First-principles data

With RPBE, we obtain for In2Au3CuZr2(112) surface in P-4m2 a DFT-RPBE adsorption energy E_ads of H of -0.26 eV.
Calculations on Rh6NiMg4As6(111) surface in P42/mmc with RPBE yield a DFT-RPBE adsorption energy E_ads of H of -0.25 eV, a DFT-RPBE CH3 adsorption energy of 0.81 eV and a H adsorption energy minus CH3 adsorption energy (RPBE) of -1.06 eV.
Calculations on Ti5Ge4 in Pnma with RPBE (remark: −1.03 eV on another face) yield a DFT-RPBE adsorption energy E_ads of H of -0.77 eV.
With RPBE, we obtain for Ru2Ca2SrO7(100) surface in Cmc21 a DFT-RPBE adsorption energy E_ads of H of -0.30 eV, a DFT-RPBE OH adsorption energy of 0.12 eV and a H adsorption energy minus OH adsorption energy (RPBE) of -0.43 eV.